{"formula": "wurtzite aluminum nitride", "case": "B–Hf defect pair (B_Al–Hf_Al), charge 0, spin 1/2, about C1 symmetry, nucleus: Al with 4 N at 1.89 to 1.90 Å, 5.33 Å from the atom with the most spin", "xc": "HSE06 hybrid DFT", "quadrupole coupling eQVzz/h of ²⁷Al [MHz]": 1.46, "field-gradient asymmetry η": 0.42, "net spin on the atom (in its Voronoi cell) [electrons]": 0.011, "net s spin on the atom (in its PAW sphere) [electrons]": 0.004, "net p spin on the atom (in its PAW sphere) [electrons]": 0.004}
{"formula": "corundum (aluminum oxide)", "case": "Ni at an interstitial site, charge +1, spin 1/2, about Ci symmetry, nucleus: Al with 6 O at 1.83 to 1.99 Å, 3.7 Å from the atom with the most spin, mean of 2 alike", "xc": "DD-PBE0 on HSE06 geometries", "quadrupole coupling eQVzz/h of ²⁷Al [MHz]": -3.87, "net spin on the atom (in its Voronoi cell) [electrons]": 0.000}